Simulation summary

| Formula | Symmetry | Case | Method | Remark | Density of states within about 0.4 eV of the Fermi level [states/eV per atom] |
|---|---|---|---|---|---|
| BaInGe | P3m1 | neutral C interstitial, 27-atom cell | GGA-PBEsol | - | 0.417 |
| tetragonal Al₄Ni₃Rh | No. 123 | nickel-site cobalt (site 1 of 2), on 1 of 12 sublattice sites | GGA-PBEsol | - | 0.486 |
| trigonal TiHf₂CN₂ | No. 164 | hafnium-site zirconium, on 1 of 8 sublattice sites | r2SCAN meta-GGA | - | 0.326 |
| rhombohedral WVTi₃C₅ | No. 160 | carbon-site phosphorus (site 4 of 5), on 1 of 20 sublattice sites | GGA-PBEsol | - | 0.308 |
| hexagonal AlHf₄C₂Sb | No. 187 | antimony-site germanium, on 1 of 4 sublattice sites | r2SCAN meta-GGA | - | 0.341 |
| orthorhombic GaRu₂Y₅ | No. 69 | - | N12 | - | 0.809 |
| AlB2-type TaB2 | P6/mmm | Y substituting for Ta, 4.17% Y | r2SCAN meta-GGA | doubtful: the k-mesh, or the interpolation on it, may be too coarse | 0.289 |
| orthorhombic Cu₂GeS₂Se | No. 44 | copper-site magnesium, on 1 of 10 sublattice sites | HSE06 hybrid DFT | - | 0.088 |
| tetragonal Al₄Ga₃ZnBa₂ | No. 115 | neutral aluminum monovacancy (site 2 of 3), periodic cell with 30 atoms | optPBE-vdW | - | 0.331 |
| infinite-layer CuCaO₂ | - | calcium-site tellurium, on 1 of 8 sublattice sites | GGA-PBEsol | - | 0.162 |
| tetragonal Y₃CaSi₈ | No. 115 | neutral yttrium monovacancy (site 2 of 2), periodic cell with 48 atoms | r²SCAN+SOC | - | 0.334 |
| orthorhombic Mo₂WTa₂ | No. 42 | neutral molybdenum monovacancy (8-fold site), periodic cell with 35 atoms | GGA-PBEsol | - | 0.692 |